Computed values

ordered Sc<sub>0.75</sub>In<sub>0.25</sub>N (C2/m, No. 12), (100) biaxial strain, ε = -0.8% / SevenNet-l3i5+D3(BJ) (machine-learned potential) / energy relative to the unstrained cell: 1.901 meV/atom / mean in-plane stress, positive in tension: -3.320 GPa